{"formula": "cubic neptunium ruthenium germanide Np₄Ru₇Ge₆", "sg": "Im-3m, cubic", "xc": "r²SCAN", "neptunium site moment [μB]": 3.11}
{"formula": "rhombohedral thallium silver chromium iodide Tl₂AgCrI₆", "sg": "R3, rhombohedral", "xc": "r²SCAN+U+rVV10", "chromium site moment [μB]": 3.18}
{"formula": "trigonal K₃AmSb₂O₆", "sg": "P-3m1, trigonal", "xc": "r²SCAN", "americium site moment [μB]": 5.40}
{"formula": "orthorhombic Fe₅Pd₆Cu intermetallic", "sg": "Immm, orthorhombic", "xc": "r²SCAN", "copper site moment [μB]": 0.05}
{"formula": "cubic Mn₃Cr₄CmO₁₂", "sg": "Im-3, cubic", "xc": "r²SCAN+U", "manganese site moment [μB]": 3.44, "chromium site moment [μB]": 2.41, "site-projected magnetic moment of curium [μB]": -6.61}
{"formula": "monoclinic V₂OF₅", "sg": "C2, monoclinic", "xc": "r²SCAN+U", "oxygen site moment [μB]": -0.18}
{"formula": "HfNi11P", "sg": "C2/m", "xc": "r²SCAN", "hafnium site moment [μB]": -0.08}
{"formula": "tetragonal MnFeIr₆ intermetallic", "sg": "P4/mmm, tetragonal", "xc": "r²SCAN", "manganese site moment [μB]": -3.47, "iron site moment [μB]": 3.20}
{"formula": "V4SnGeN2", "sg": "P-6m2", "xc": "r²SCAN", "tin site moment [μB]": -0.05, "germanium site moment [μB]": 0.06}
{"formula": "YHfFe4", "sg": "F-43m", "xc": "r²SCAN", "yttrium site moment [μB]": -0.48, "hafnium site moment [μB]": -0.84, "iron site moment [μB]": 2.53}
{"formula": "Ba3GdInS6", "sg": "R-3c", "xc": "r²SCAN+rVV10", "gadolinium site moment [μB]": 6.97}
{"formula": "triclinic sodium indium titanium iodide NaIn₂TiI₆", "sg": "P1, triclinic", "xc": "r²SCAN+U+rVV10", "titanium site moment [μB]": 0.97}
{"formula": "rhombohedral Eu₂SI₂", "sg": "R-3m, rhombohedral", "xc": "r²SCAN+rVV10", "europium site moment [μB]": 6.84, "sulfur site moment [μB]": -0.07, "iodine site moment [μB]": -0.04}
{"formula": "monoclinic sodium manganese plutonium telluride Na₃MnPu₂Te₆", "sg": "C2/m, monoclinic", "xc": "r²SCAN+rVV10", "manganese site moment [μB]": 4.46, "plutonium site moment [μB]": 4.80}
{"formula": "monoclinic chromium vanadium telluride CrV₂Te₄", "sg": "Cm, monoclinic", "xc": "r²SCAN", "chromium site moment [μB]": 3.33}
{"formula": "monoclinic plutonium hafnium fluoride PuHfF₇", "sg": "P2₁, monoclinic", "xc": "r²SCAN+U", "plutonium site moment [μB]": 4.39}